First-principles data

According to HSE12s, Zr5C4O (#166) has a calculated Eg of 0.00 eV.
According to HSE06 hybrid DFT, Ba3SrRh2O9 (#164) (at 3 GPa) has a maximum site-projected spin moment of 1.194 Bohr magnetons.
At the HSE06 hybrid DFT level, MoZr2Se3Te3 (#156) (remark: doubtful: it includes the strain energy of another functional's geometry) shows a formation energy from the elements of -0.95 eV per atom.
According to OFR2, C4H10N4Se2 (#14) has a calculated Eg^dir of 2.614 eV.
At the r2SCAN+D3(BJ) level, WRe2S6 (#187) shows a density of states within about 0.2 eV of the Fermi energy of 0.689 states/eV per atom.
At the DFT-LDA level, WP4 (#15) (remark: doubtful: it includes the strain energy of another functional's geometry) shows a formation energy from the elements of -0.33 eV per atom.
According to PBEsol+DMFT, Y2FeAu (#123) (+1.5% biaxial strain in the (001) plane, other dimensions held) has a max. long-lived d moment (PM state) of 1.117 Bohr magnetons, a largest instantaneous d-shell magnetic moment of 2.014 Bohr magnetons and a quasiparticle mass renormalization of 1.942.
At the HSE06 hybrid DFT level, HgZn4S2Se3 (R3m) (-0.8% biaxial strain in the (10-10) plane) shows a calculated Eg^dir of 1.856 eV, a strain energy of 1.126 meV atom⁻¹ and a mean biaxial stress (tension positive) of -0.897 GPa.
Measurements on TiO2 (anatase, I41/amd) find a hole mass of 0.8 m_e (298 K). According to GFN1-xTB (tight binding), brookite TiO2 (Pbca) has a mh* (harmonic average over directions) of 3.035 m_e.
At the HSE06 hybrid DFT level, MgZnSe2 (R3m) (+1.6% biaxial strain in the (10-10) plane) shows a calculated Eg of 2.52 eV.
At the r2SCAN meta-GGA level, Rb2SnCl6 (Fm-3m) (on the lattice of K2SnCl6) (remark: doubtful) shows a mh* (harmonic average over directions) of 1.457 m_e.
At the DFT (PBEsol) level, Rb2K2ZnP2 (R-3m) (remark: doubtful) shows a mh* (harmonic average over directions) of 2.126 m_e.
According to PBEsol+U, Ba3HfMn2O9 (#164) (+1.5% shear strain between [0001] and [11-20]) has a maximum site-projected spin moment of 2.854 Bohr magnetons.
At the r2SCAN+D3(BJ) level, Pt2S3Te (#6) shows a volume of 20.1 Å³/atom.
At the r2SCANh level, NaAu3HfTe4 (#215) (+3.6% biaxial strain in the (001) plane, other dimensions held) shows a calculated Eg of 1.05 eV.
According to PET-OMat-S (machine-learned potential), Fe7Mn (#47) has a formation energy from the elements of 0.02 eV per atom.
According to TPSSh, Rb2MgZnF6 (#225) has a volume of 13.9 Å³/atom.
According to DFT (PBEsol), CoSe2 (cobalt diselenide) (#12) (at 6 GPa) has a density of states within about 0.2 eV of the Fermi energy of 0.304 states/eV per atom.
At the GFN1-xTB (tight binding) level, 2H-WSe2 (P63/mmc) (+2.25% shear strain between [1-100] and [11-20]) (remark: doubtful) shows an electron effective mass of 0.58 m_e.
According to HSE06 hybrid DFT, MgPbSn2Se4 (#10) (+5.4% shear strain between [100] and [010]) has a calculated Eg of 0.00 eV.
According to DFT-LDA, Ca3SbBrCl2 (#123) has a mh* (harmonic average over directions) of 0.337 m_e.
According to r2SCAN meta-GGA, Pu2O2S (plutonium(III) oxysulfide) (#164) (+2.4% uniaxial strain along [0001], other dimensions held) (remark: without LO-TO splitting) has a highest-frequency Γ mode without LO–TO splitting of 393 1/cm.
At the DFT (PBEsol) level, IrRu4Ag (#156) shows a B0 of 283 GPa.
At the HSE06 hybrid DFT level, InCrGaF6 (#5) (remark: doubtful: two programs disagree under PBEsol) shows a calculated Eg of 3.59 eV.